DFT results

According to r²SCAN, the Si(001) surface + 1 O + 1 Si + 1 H (model 57356f) has an energy referenced to the starting point of -0.48 eV.